Computed values

Within PBE+D3(BJ), a neutral Se vacancy (6-fold site) in laitakarite (Bi4Se3) (space group R-3m) (28-atom cell) is found to have an average outward displacement of the defect's nearest neighbors of -0.114 Å and a largest host-atom relaxation distance of 0.146 Å.
Within DFT-r2SCAN, a neutral O vacancy (next to 2 In and 4 Na) in InNa3O2 (space group Pmmm) (24-atom cell) is found to have an average outward displacement of the defect's nearest neighbors of 0.098 Å and a largest host-atom relaxation distance of 0.113 Å.
Within DFT-PBEsol, neutral W(Mo) in Ti₂MoWH₂ (titanium molybdenum tungsten hydride) (space group #8) (supercell of 24 atoms) is found to have an average outward displacement of the defect's nearest neighbors of 0.011 Å and a largest host-atom relaxation distance of 0.033 Å.
Within DFT-PBEsol, neutral Al(P) in ordered AlP₀.₂₅As₀.₇₅ (space group #25) (biaxial ε_∥ = -2.4% on (001), 32 atoms/cell) is found to have an average outward displacement of the defect's nearest neighbors of 0.112 Å and a largest host-atom relaxation distance of 0.328 Å.
Neutral Ge(Si) (next to 5 Ge, 4 Mo and 1 W) in WMoGe₂Si₂ (space group #99) (supercell of 24 atoms) was studied in DFT-r2SCAN, where its average outward displacement of the defect's nearest neighbors equals 0.020 Å and its largest host-atom relaxation distance equals 0.024 Å.
Neutral V(Nb) in ordered Ta₀.₅Nb₀.₅C (space group #123) (supercell of 32 atoms) was studied in DFT (LDA), where its average outward displacement of the defect's nearest neighbors equals 0.009 Å and its largest host-atom relaxation distance equals 0.065 Å.
Neutral V(Sb) in ScGe₂SbTe₅ (space group #156) (supercell of 36 atoms) was studied in rVV10, where its average outward displacement of the defect's nearest neighbors equals -0.095 Å and its largest host-atom relaxation distance equals 0.205 Å.
Within rev-vdW-DF2, a neutral Ni vacancy in H2NiO2 (space group P-3m1) (under +0.75% of biaxial strain in the (0001) plane, 45-atom cell) is found to have an average outward displacement of the defect's nearest neighbors of 0.161 Å and a largest host-atom relaxation distance of 1.512 Å.
Neutral V(Sn) in ordered Si₀.₇₅Sn₀.₂₅ (space group #115) (biaxial ε_∥ = +1.6% on (001), 32 atoms/cell) was studied in DFT-PBE, where its average outward displacement of the defect's nearest neighbors equals -0.401 Å and its largest host-atom relaxation distance equals 0.586 Å.
Neutral V(Ge) (site 2 of 2) in Ge₂SiN₄ (space group #9) (supercell of 28 atoms) was studied in DFT-PBE, where its average outward displacement of the defect's nearest neighbors equals 0.064 Å and its largest host-atom relaxation distance equals 0.171 Å.
Within PBE+D3(BJ), a neutral Se vacancy (site 1 of 5) in Sn3SSe5 (space group P3m1) (36-atom cell) is found to have an average outward displacement of the defect's nearest neighbors of 0.012 Å and a largest host-atom relaxation distance of 0.626 Å.
Within DFT-PBEsol, neutral V(F) in RbSbF₆ (space group #148) (supercell of 24 atoms) is found to have an average outward displacement of the defect's nearest neighbors of -0.074 Å.
A neutral Si-on-Ge antisite in Ge3Si3N8 (space group P-6) (28-atom cell) was studied in DFT-r2SCAN, where its average outward displacement of the defect's nearest neighbors equals -0.082 Å and its largest host-atom relaxation distance equals 0.089 Å.
A neutral Cl vacancy in rock-salt NaCl (space group Fm-3m) (32-atom cell) was studied in DFT-PBEsol, where its average outward displacement of the defect's nearest neighbors equals -0.004 Å and its largest host-atom relaxation distance equals 0.004 Å.
Within DFT-r2SCAN, neutral Ge(C) (next to 3 C and 1 Ge) in GeC₇ (space group #215) (supercell of 64 atoms) is found to have an average outward displacement of the defect's nearest neighbors of 0.237 Å and a largest host-atom relaxation distance of 0.251 Å.
Neutral W(Mo) (site 2 of 2) in ordered W₀.₂₅Mo₀.₇₅Te₂ (space group #44) (supercell of 24 atoms) was studied in rev-vdW-DF2, where its average outward displacement of the defect's nearest neighbors equals 0.003 Å and its largest host-atom relaxation distance equals 0.006 Å.
Within DFT-PBEsol, neutral Ga(In) (site 2 of 2) in In₂GaSb₃ (indium gallium antimonide) (space group #156) (in-plane biaxial strain of +2%, (0001) orientation (pseudocubic {111}), 24-atom simulation cell) is found to have an average outward displacement of the defect's nearest neighbors of -0.117 Å and a largest host-atom relaxation distance of 0.147 Å.
Within PBE+D3(BJ), neutral V(Hf) (site 1 of 2) in Hf₃SnS₈ (hafnium tin sulfide) (space group #164) (supercell of 36 atoms) is found to have an average outward displacement of the defect's nearest neighbors of -0.257 Å and a largest host-atom relaxation distance of 0.971 Å.
Within DFT-PBEsol, a neutral As vacancy in Li2Fe2PAs (space group P4mm) (24-atom cell) is found to have an average outward displacement of the defect's nearest neighbors of -0.153 Å and a largest host-atom relaxation distance of 0.155 Å.
Within DFT-r2SCAN, neutral Zr(Hf) in ordered Hf₀.₅Zr₀.₅O₂ (space group #31) (supercell of 24 atoms) is found to have an average outward displacement of the defect's nearest neighbors of 0.019 Å and a largest host-atom relaxation distance of 0.022 Å.
Neutral V(Cu) (16-fold site) in cubic LuCu₅ (supercell of 24 atoms) was studied in DFT-r2SCAN, where its average outward displacement of the defect's nearest neighbors equals 0.024 Å and its largest host-atom relaxation distance equals 0.032 Å.
Within DFT-PBEsol, a neutral Ag vacancy (site 2 of 4) in Ag9In2Sn (space group P2/m) (24-atom cell) is found to have an average outward displacement of the defect's nearest neighbors of -0.035 Å and a largest host-atom relaxation distance of 0.127 Å.
Within DFT-PBEsol, a neutral Cd vacancy in α-CdSO4 (space group Pmn21) (24-atom cell) is found to have an average outward displacement of the defect's nearest neighbors of 0.026 Å and a largest host-atom relaxation distance of 0.443 Å.
Neutral V(In) (site 2 of 3) in In₃Al₃N₄P₂ (space group #156) (supercell of 36 atoms) was studied in DFT-r2SCAN, where its average outward displacement of the defect's nearest neighbors equals -0.382 Å and its largest host-atom relaxation distance equals 0.576 Å.